1. LuAlSi [Cmcm], (101) top surface, current in that plane and perpendicular to [10-1], single crystal with fully diffuse surfaces: r2SCAN + a Boltzmann size-effect model (remark: not checked against measurements; its bulk resistivity comes from a calculation that missed its lab check) electrical resistivity as a 5 nm thin film at 295 K 65.7 μΩ-cm, electrical resistivity as a 10 nm thin film at 295 K 46.1 μΩ-cm, electrical resistivity as a 20 nm thin film at 295 K 35.6 μΩ-cm